Calculated properties

crystal  symmetry  system  observed  functional  remark  result
GeO₂  No. 61  -  GeO2 (phase not stated): formation enthalpy = -580 kJ/mol (298 K)  r2SCAN  -  E_f -1.8 eV atom⁻¹
Ta2VO6  P42/mnm  -  -  LDA+U  not the ground state  theoretical band gap 0.4 eV
MoFe₄Au  No. 216  under biaxial strain of -2% in the (001) plane  -  PBEsol  doubtful  net magnetization 1.0 μB/atom
KHg4Bi3  P4/mmm  -4.5% biaxial strain in the (001) plane  -  HSE12s  -  theoretical band gap 0.0 eV